{"formula": "Li3Ca2PN4", "sg": "P2_1", "xc": "a fit to the RPA's screening (on r2SCAN's bands)", "inverse range of the screening [Å⁻¹]": 1.35}
{"formula": "Re2BC", "sg": "P-3m1", "case": "rich: C", "xc": "DFT (r2SCAN)", "surface energy of the lowest termination of the easiest face at the C-rich limit [J/m²]": 3.59, "work function of the lowest termination of the easiest face at the C-rich limit [eV]": 5.19}
{"formula": "Pb3Hf2O10", "sg": "P2_1/c", "xc": "DFT (r2SCAN)", "energy of formation [eV per atom]": -2.1}
{"formula": "Gd8Ta7ReO32", "sg": "C2", "xc": "DFT (r2SCAN)", "energy of formation [eV per atom]": -3.4}
{"formula": "La2Ta2O7Br2", "sg": "P42/m", "xc": "DFT (r2SCAN)", "energy of formation [eV per atom]": -3.1}
{"formula": "LaCuS2", "sg": "P21/c", "xc": "DFT (r2SCAN)", "energy of formation [eV per atom]": -1.7}
{"formula": "Na2Sc24Sb6N21", "sg": "P-31m", "xc": "DFT (r2SCAN)", "mean surface energy of the equilibrium shape [J/m²]": 0.79, "share of the equilibrium shape on its main form of face [%]": 60, "flatness of the equilibrium shape": 2.93, "elongation of the equilibrium shape": 1, "sphericity of the equilibrium shape": 0.71, "formation energy of a 5 nm particle [eV per atom]": -1.721}
{"formula": "Rh2InGa (110)", "sg": "P4/mmm", "xc": "r2SCAN+rVV10", "work function [eV]": 4.7}
{"formula": "WMnIr2", "sg": "P4/mmm", "xc": "the RPA on formation and cohesion (on r2SCAN's orbitals)", "cohesive energy by the RPA [eV per atom]": 6.70}
{"formula": "Hf2PbN (0001)", "sg": "P6_3/mmc", "xc": "DFT (r2SCAN)", "remark": "on the Hf side of (0001), with the saddle 0.63 eV below the gas", "barrier to splitting gaseous H2O in r2SCAN [eV]": 0.00}
{"formula": "GeSi", "sg": "P-3m1", "xc": "the study of doping limits (r2SCAN, against HSE06's band edges)", "p-type doping limit above the valence-band top [eV]": -1.69, "n-type doping limit below the conduction-band bottom [eV]": -0.63}
{"formula": "Zn2OSe", "sg": "I-42d", "xc": "hybrid DFT (HSE06)", "energy of formation [eV per atom]": -1.1}
{"formula": "La4Re6O19 (111)", "sg": "I23", "xc": "r2SCAN+rVV10", "surface energy [J/m²]": 1.7}
{"formula": "Sr3CaNb4Si2O14", "sg": "P2_1", "xc": "SCAN", "net moment [μB per atom]": 0.0}
{"formula": "RhAs (rhodium monoarsenide)", "sg": "Pnma", "xc": "DFT (LDA)", "energy of formation [eV per atom]": -0.5}
{"formula": "CdZnIn4Se4S4", "sg": "F-43m", "xc": "DFT (r2SCAN)", "energy of formation [eV per atom]": -0.8}
{"formula": "HfZrO2S2", "sg": "P21", "case": "P on S's site", "xc": "the study of a defect (r2SCAN, against HSE06's band edges)", "defect's formation energy in mid-gap, under the growth that favours it [eV]": 1.62}
{"formula": "GdCo3B2", "sg": "P6/mmm", "xc": "DFT (r2SCAN)", "energy of formation [eV per atom]": -0.4}
{"formula": "Ta2MnCo3", "sg": "R-3m", "case": "(10-14) surface", "xc": "DFT (r2SCAN)", "surface energy [J/m²]": 2.7}
{"formula": "La4Nd2O9", "sg": "P-3m1", "xc": "DFT (r2SCAN)", "remark": "4f moments left out", "net moment [μB per atom]": 0.0}
{"formula": "CdIn2GeN4", "sg": "I-42m", "xc": "DFT (r2SCAN)", "shear modulus [GPa]": 63, "Young's modulus [GPa]": 166}
{"formula": "Ca2WO5", "sg": "P21/c", "xc": "DFT (r2SCAN)", "bulk modulus [GPa]": 123}
{"formula": "CuBe3AlO5", "sg": "P6_3mc", "xc": "DFT (r2SCAN)", "energy of formation [eV per atom]": -2.7}
{"formula": "LaPt2Al", "sg": "P6_3/mmc", "xc": "DFT (r2SCAN)", "bulk modulus [GPa]": 109}